{"compound": "MgS2", "space_group": "R-3m", "method": "HSEsol", "net magnetic moment μ [Bohr magnetons per atom]": 0.00}
{"compound": "Zr2Fe3Pt", "space_group": "R-3m", "method": "DFT-PBE", "net magnetic moment μ [Bohr magnetons per atom]": 0.00}
{"compound": "ordered BeBr0.5Cl1.5", "space_group": "P2_1", "method": "hybrid DFT (HSE06)", "net magnetic moment μ [Bohr magnetons per atom]": 0.00}
{"compound": "KCuTe", "space_group": "P6_3/mmc", "method": "DFT-PBE", "net magnetic moment μ [Bohr magnetons per atom]": 0.00}
{"compound": "BaPbMn2O6", "space_group": "P6_3/mmc", "method": "DFT-PBE", "net magnetic moment μ [Bohr magnetons per atom]": 0.00}
{"compound": "iron orthotantalate", "space_group": "I4_1md", "method": "r²SCAN+rVV10", "net magnetic moment μ [Bohr magnetons per atom]": 0.00}
{"compound": "KBeMnF6", "space_group": "C2/c", "method": "hybrid DFT (HSE06)", "net magnetic moment μ [Bohr magnetons per atom]": 0.00}
{"compound": "V4Rh7Ga4", "space_group": "P-43m", "method": "DFT (r2SCAN)", "net magnetic moment μ [Bohr magnetons per atom]": 0.00}